Computed values

MnHfF6 in R-3 / r2SCAN (remark: doubtful) / direction-averaged hole mass mh (harmonic mean): 2.284 m_e
Al3AsSb2 in I-4m2 / TASK / direction-averaged hole mass mh (harmonic mean): 0.256 m_e
KTlI2 in C2/m / r2SCAN / direction-averaged hole mass mh (harmonic mean): 1.083 m_e / Voigt–Reuss–Hill shear modulus: 6.35 GPa / Young's modulus (Voigt–Reuss–Hill average): 16.56 GPa / ν_VRH: 0.305 / polycrystalline longitudinal sound velocity: 2.206 km s⁻¹ / isotropic aggregate VS: 1.169 km s⁻¹
BaBePH in P3m1 / PBEsol+D3(BJ) / direction-averaged hole mass mh (harmonic mean): 1.753 m_e